DFT results

Ba2EuSi6 (P-3m1) | PET-OMat-S (machine-learned potential) | compression modulus 53 GPa
GaTi2SeS2 (#5) | PET-OMat-S (machine-learned potential) | compression modulus 69 GPa
high quartz (SiO2) | CHGNet 0.3.0 (machine-learned potential) | compression modulus 131 GPa; vs experiment: bulk modulus 54 GPa (high quartz, high-temperature phase)
SrZnSi3 (I4mm) | PET-MAD-S 1.6 (machine-learned potential) | compression modulus 66 GPa
Al2InSc4N7 (#160) | PET-OMat-S (machine-learned potential) | compression modulus 198 GPa
TaLuLa2O7 (#65) | MACE-MPA-0 (machine-learned potential) | compression modulus 136 GPa
PtLaSb (#216) | PBEsol | compression modulus 97 GPa
HfSi5N8 (#6) | GFN1-xTB (tight binding) | compression modulus 163 GPa
RuZrSr2O6 (#123) | SevenNet-0 (machine-learned potential) | compression modulus 154 GPa
Al3P2As (Imm2) | PET-OMat-S+D3(BJ) (machine-learned potential) | compression modulus 83 GPa
GaAl2B3P6 (P3m1) | PBEsol | compression modulus 110 GPa
AlIn3P4 (P-43m) | PET-OMat-S (machine-learned potential) | compression modulus 65 GPa
VCu2LaBa2O8 (#123) | MACE-MPA-0 (machine-learned potential) | compression modulus 104 GPa
4H-SiC (P63mc), started as P63mc | PBE | compression modulus 213 GPa; vs experiment: bulk modulus 220 GPa (4H, 300 K)
AlCu2LaO4 (#12) | SevenNet-l3i5+D3(BJ) (machine-learned potential) | compression modulus 118 GPa
AgMn (#221), using the CdAg cell parameters | r2SCAN | compression modulus 53 GPa
Sn4PbSe5 (#139) | PET-OMAD-S (machine-learned potential) | compression modulus 50 GPa
AlB2-type MgB2 | PBEsol | compression modulus 153 GPa; vs experiment: bulk modulus 147.2 GPa
Zn4CdMg3O8 (#6) | SevenNet-0 (machine-learned potential) | compression modulus 120 GPa
Ge5SnN8 (#6) | PET-OMAD-S (machine-learned potential) | compression modulus 130 GPa
Ni (#227) | PBE | compression modulus 170 GPa; vs experiment: Ni (phase not stated): bulk modulus 184.9 GPa (single crystal, 220 K, cubic, derived from single-crystal elastic constants)
PbCd2P2 (#115), using the Mg2PbP2 cell parameters | PBE | compression modulus 76 GPa
InScN2 (#166) | MACE-MPA-0 (machine-learned potential) | compression modulus 158 GPa
ScGa5N6 (#146) | GFN1-xTB (tight binding) | compression modulus 102 GPa